Calculated properties

crystal; system; functional; remark; result
an O vacancy in amorphous In-Ga-Zn oxide (In:Ga:Zn = 1:3:2); 168-atom sample no. 7; HISS + transition-state theory with r²SCAN prefactors; "a learned potential made the glass; not checked against measurements"; "log₁₀(D / cm² s⁻¹) in charge state +2 at 100 °C -20.9; log₁₀(D / cm² s⁻¹) in charge state +2 at 200 °C -16.7; log₁₀(D / cm² s⁻¹) in charge state +2 at 300 °C -14.0; log₁₀(D / cm² s⁻¹) in charge state +2 at 400 °C -12.1"
H interstitial in amorphous In-Ga-Zn-O (In:Ga:Zn = 4:2:3); 168-atom sample no. 1; HISS + transition-state theory with r²SCAN prefactors; "a learned potential made the glass; the activation energy is too high, to judge by measurements; the highest saddle's energy is only estimated"; "log₁₀(D / cm² s⁻¹) in charge state +1 at 100 °C -22.8; log₁₀(D / cm² s⁻¹) in charge state +1 at 200 °C -18.0; log₁₀(D / cm² s⁻¹) in charge state +1 at 300 °C -14.9; log₁₀(D / cm² s⁻¹) in charge state +1 at 400 °C -12.7"
an O vacancy in amorphous InGaZnO4; 168-atom sample no. 7; DD-PBE0 + transition-state theory with r²SCAN prefactors; "a learned potential made the glass; not checked against measurements; corrected for the glass's own relaxation"; "log₁₀(D / cm² s⁻¹) in charge state +2 at 100 °C -21.2; log₁₀(D / cm² s⁻¹) in charge state +2 at 200 °C -16.8; log₁₀(D / cm² s⁻¹) in charge state +2 at 300 °C -14.0; log₁₀(D / cm² s⁻¹) in charge state +2 at 400 °C -12.0"
interstitial H in amorphous Ga-Zn oxide (Ga:Zn = 2:1); 168-atom sample no. 8; HSE06 (relaxed in HSE06) + transition-state theory with r²SCAN prefactors; "a learned potential made the glass; the activation energy is too high, to judge by measurements"; "trap-limited defect diffusivity at 100 °C as log10(D in cm²/s), E_F at the CBM, trapping in charge state -1 -18.1; trap-limited defect diffusivity at 200 °C as log10(D in cm²/s), E_F at the CBM, trapping in charge state -1 -14.7; trap-limited defect diffusivity at 300 °C as log10(D in cm²/s), E_F at the CBM, trapping in charge state -1 -12.5; trap-limited defect diffusivity at 400 °C as log10(D in cm²/s), E_F at the CBM, trapping in charge state -1 -10.9"
O-vacancy defect in an a-In-Ga-O film composition of In:Ga = 1:1 (atomic); 180-atom sample no. 2; HSE06 (relaxed in HSE06) + transition-state theory with r²SCAN prefactors; "a learned potential made the glass; not checked against measurements; corrected for the glass's own relaxation"; "log₁₀(D / cm² s⁻¹) in charge state +2 at 100 °C -17.1; log₁₀(D / cm² s⁻¹) in charge state +2 at 200 °C -13.8; log₁₀(D / cm² s⁻¹) in charge state +2 at 300 °C -11.7; log₁₀(D / cm² s⁻¹) in charge state +2 at 400 °C -10.3"
an O vacancy in amorphous In-Ga-Zn oxide (In:Ga:Zn = 1:3:6); 154-atom sample no. 4; HSE06 + transition-state theory with r²SCAN prefactors; "a learned potential made the glass; not checked against measurements; corrected for the glass's own relaxation"; "log₁₀(D / cm² s⁻¹) in charge state +2 at 100 °C -16.5; log₁₀(D / cm² s⁻¹) in charge state +2 at 200 °C -13.3; log₁₀(D / cm² s⁻¹) in charge state +2 at 300 °C -11.2; log₁₀(D / cm² s⁻¹) in charge state +2 at 400 °C -9.6"
an O vacancy in amorphous In-Ga-Zn oxide (In:Ga:Zn = 2:1:1); 171-atom sample no. 1; DD-PBE0 + transition-state theory with r²SCAN prefactors; "a learned potential made the glass; not checked against measurements; corrected for the glass's own relaxation"; "log₁₀(D / cm² s⁻¹) in charge state +2 at 100 °C -20.5; log₁₀(D / cm² s⁻¹) in charge state +2 at 200 °C -16.3; log₁₀(D / cm² s⁻¹) in charge state +2 at 300 °C -13.5; log₁₀(D / cm² s⁻¹) in charge state +2 at 400 °C -11.5"
an O vacancy in amorphous Ga-Zn oxide (Ga:Zn = 1:2); 156-atom sample no. 7; r²SCAN + transition-state theory; "a learned potential made the glass; not checked against measurements; corrected for the glass's own relaxation"; "trap-limited defect diffusivity at 100 °C as log10(D in cm²/s), E_F at the CBM, trapping in charge state 0 -18.6; trap-limited defect diffusivity at 200 °C as log10(D in cm²/s), E_F at the CBM, trapping in charge state 0 -14.8; trap-limited defect diffusivity at 300 °C as log10(D in cm²/s), E_F at the CBM, trapping in charge state 0 -12.4; trap-limited defect diffusivity at 400 °C as log10(D in cm²/s), E_F at the CBM, trapping in charge state 0 -10.6"
V_O defect in amorphous In-Ga-Zn oxide, In/Ga/Zn = 10/1/1; 177-atom sample no. 4; HSE06 (relaxed in HSE06) + transition-state theory with r²SCAN prefactors; "a learned potential made the glass; not checked against measurements; the highest saddle's energy is only estimated; a lower path may be missing"; "log₁₀(D / cm² s⁻¹) in charge state +2 at 100 °C -18.7; log₁₀(D / cm² s⁻¹) in charge state +2 at 200 °C -15.1; log₁₀(D / cm² s⁻¹) in charge state +2 at 300 °C -12.8; log₁₀(D / cm² s⁻¹) in charge state +2 at 400 °C -11.3"
an O vacancy in amorphous In-Ga-Zn oxide (In:Ga:Zn = 1:1:4); 156-atom sample no. 6; HISS + transition-state theory with r²SCAN prefactors; "a learned potential made the glass; not checked against measurements; corrected for the glass's own relaxation"; "log₁₀(D / cm² s⁻¹) in charge state +2 at 100 °C -28.2; log₁₀(D / cm² s⁻¹) in charge state +2 at 200 °C -22.7; log₁₀(D / cm² s⁻¹) in charge state +2 at 300 °C -19.1; log₁₀(D / cm² s⁻¹) in charge state +2 at 400 °C -16.5"
interstitial H in amorphous In-Zn oxide (In:Zn = 1:1); 162-atom sample no. 5; HSE06 (relaxed in HSE06) + transition-state theory with r²SCAN prefactors; "a learned potential made the glass; the activation energy is too high, to judge by measurements"; "log₁₀(D / cm² s⁻¹) in charge state +1 at 100 °C -18.9; log₁₀(D / cm² s⁻¹) in charge state +1 at 200 °C -15.0; log₁₀(D / cm² s⁻¹) in charge state +1 at 300 °C -12.5; log₁₀(D / cm² s⁻¹) in charge state +1 at 400 °C -10.8"
H interstitial defect in amorphous In2O3; 180-atom sample no. 4; HSE06 (relaxed in HSE06) + transition-state theory with r²SCAN prefactors; "a learned potential made the glass; the activation energy is too high, to judge by measurements"; "log₁₀(D / cm² s⁻¹) in charge state +1 at 100 °C -18.1; log₁₀(D / cm² s⁻¹) in charge state +1 at 200 °C -14.5; log₁₀(D / cm² s⁻¹) in charge state +1 at 300 °C -12.2; log₁₀(D / cm² s⁻¹) in charge state +1 at 400 °C -10.5"
interstitial H in amorphous In-Zn oxide (In:Zn = 1:2); mean over samples; r²SCAN + transition-state theory; "a learned potential made the glass; the activation energy is too high, to judge by measurements"; "log₁₀(D / cm² s⁻¹) in charge state +1 at 100 °C -17.8; log₁₀(D / cm² s⁻¹) in charge state +1 at 200 °C -14.3; log₁₀(D / cm² s⁻¹) in charge state +1 at 300 °C -11.9; log₁₀(D / cm² s⁻¹) in charge state +1 at 400 °C -10.3"
interstitial H in amorphous In-Zn oxide (In:Zn = 5:1); mean over samples; HSE06 + transition-state theory with r²SCAN prefactors; "a learned potential made the glass; the activation energy is too high, to judge by measurements"; "trap-limited defect diffusivity at 100 °C as log10(D in cm²/s), E_F at the CBM, trapping in charge state -1 -17.3; trap-limited defect diffusivity at 200 °C as log10(D in cm²/s), E_F at the CBM, trapping in charge state -1 -14.0; trap-limited defect diffusivity at 300 °C as log10(D in cm²/s), E_F at the CBM, trapping in charge state -1 -11.8; trap-limited defect diffusivity at 400 °C as log10(D in cm²/s), E_F at the CBM, trapping in charge state -1 -10.3"
H_i in a-In-Zn-O (In:Zn = 1:5); 150-atom sample no. 3; r²SCAN + transition-state theory; "a learned potential made the glass; the activation energy is too high, to judge by measurements"; "log₁₀(D / cm² s⁻¹) in charge state +1 at 100 °C -16.3; log₁₀(D / cm² s⁻¹) in charge state +1 at 200 °C -13.1; log₁₀(D / cm² s⁻¹) in charge state +1 at 300 °C -11.1; log₁₀(D / cm² s⁻¹) in charge state +1 at 400 °C -9.7"
interstitial H in amorphous In-Ga-Zn oxide (In:Ga:Zn = 3:1:1); 168-atom sample no. 1; HSE06 (relaxed in HSE06) + transition-state theory with r²SCAN prefactors; "a learned potential made the glass; the activation energy is too high, to judge by measurements"; "log₁₀(D / cm² s⁻¹) in charge state +1 at 100 °C -18.1; log₁₀(D / cm² s⁻¹) in charge state +1 at 200 °C -14.6; log₁₀(D / cm² s⁻¹) in charge state +1 at 300 °C -12.2; log₁₀(D / cm² s⁻¹) in charge state +1 at 400 °C -10.6"
H interstitial in amorphous In-Ga-Zn-O (In:Ga:Zn = 5:1:3); mean over samples; HSE06 (relaxed in HSE06) + transition-state theory with r²SCAN prefactors; "a learned potential made the glass; the activation energy is too high, to judge by measurements"; "log₁₀(D / cm² s⁻¹) in charge state +1 at 100 °C -19.7; log₁₀(D / cm² s⁻¹) in charge state +1 at 200 °C -15.8; log₁₀(D / cm² s⁻¹) in charge state +1 at 300 °C -13.2; log₁₀(D / cm² s⁻¹) in charge state +1 at 400 °C -11.4"
H interstitial defect in amorphous Ga2O3; mean over samples; HSE06 (relaxed in HSE06) + transition-state theory with r²SCAN prefactors; "a learned potential made the glass; the activation energy is too high, to judge by measurements"; "log₁₀(D / cm² s⁻¹) in charge state +1 at 100 °C -19.1; log₁₀(D / cm² s⁻¹) in charge state +1 at 200 °C -15.4; log₁₀(D / cm² s⁻¹) in charge state +1 at 300 °C -13.0; log₁₀(D / cm² s⁻¹) in charge state +1 at 400 °C -11.3"
H interstitial in amorphous In-Ga-Zn-O (In:Ga:Zn = 3:2:1); 174-atom sample no. 6; HSE06 + transition-state theory with r²SCAN prefactors; "a learned potential made the glass; the activation energy is too high, to judge by measurements"; "log₁₀(D / cm² s⁻¹) in charge state +1 at 100 °C -17.9; log₁₀(D / cm² s⁻¹) in charge state +1 at 200 °C -14.4; log₁₀(D / cm² s⁻¹) in charge state +1 at 300 °C -12.2; log₁₀(D / cm² s⁻¹) in charge state +1 at 400 °C -10.6"
H interstitial in amorphous In-Ga-Zn-O (In:Ga:Zn = 1:1:2); 162-atom sample no. 4; r²SCAN + transition-state theory; "a learned potential made the glass; the activation energy is too high, to judge by measurements"; "log₁₀(D / cm² s⁻¹) in charge state +1 at 100 °C -20.3; log₁₀(D / cm² s⁻¹) in charge state +1 at 200 °C -16.3; log₁₀(D / cm² s⁻¹) in charge state +1 at 300 °C -13.7; log₁₀(D / cm² s⁻¹) in charge state +1 at 400 °C -11.9"
H_i in a-In-Ga-O (In:Ga = 2:1); 180-atom sample no. 2; r²SCAN + transition-state theory; "a learned potential made the glass; the activation energy is too high, to judge by measurements"; "log₁₀(D / cm² s⁻¹) in charge state +1 at 100 °C -16.9; log₁₀(D / cm² s⁻¹) in charge state +1 at 200 °C -13.7; log₁₀(D / cm² s⁻¹) in charge state +1 at 300 °C -11.7; log₁₀(D / cm² s⁻¹) in charge state +1 at 400 °C -10.2"
H_i in a-Ga-Zn-O (Ga:Zn = 5:1); 174-atom sample no. 4; DD-PBE0 + transition-state theory with r²SCAN prefactors; "a learned potential made the glass; the activation energy is too high, to judge by measurements"; "log₁₀(D / cm² s⁻¹) in charge state +1 at 100 °C -22.7; log₁₀(D / cm² s⁻¹) in charge state +1 at 200 °C -18.1; log₁₀(D / cm² s⁻¹) in charge state +1 at 300 °C -15.1; log₁₀(D / cm² s⁻¹) in charge state +1 at 400 °C -12.9"
H_i in a-In-Ga-O (In:Ga = 1:5); 180-atom sample no. 2; r²SCAN + transition-state theory; "a learned potential made the glass; the activation energy is too high, to judge by measurements"; "trap-limited defect diffusivity at 100 °C as log10(D in cm²/s), E_F at the CBM, trapping in charge state -1 -19.5; trap-limited defect diffusivity at 200 °C as log10(D in cm²/s), E_F at the CBM, trapping in charge state -1 -15.9; trap-limited defect diffusivity at 300 °C as log10(D in cm²/s), E_F at the CBM, trapping in charge state -1 -13.5; trap-limited defect diffusivity at 400 °C as log10(D in cm²/s), E_F at the CBM, trapping in charge state -1 -11.9"
V_O defect in amorphous In-Ga-Zn oxide, In/Ga/Zn = 1/2/1; 171-atom sample no. 8; HSE06 + transition-state theory with r²SCAN prefactors; "a learned potential made the glass; not checked against measurements; the highest saddle's energy is only estimated; corrected for the glass's own relaxation"; "log₁₀(D / cm² s⁻¹) in charge state +2 at 100 °C -19.2; log₁₀(D / cm² s⁻¹) in charge state +2 at 200 °C -15.4; log₁₀(D / cm² s⁻¹) in charge state +2 at 300 °C -13.0; log₁₀(D / cm² s⁻¹) in charge state +2 at 400 °C -11.3"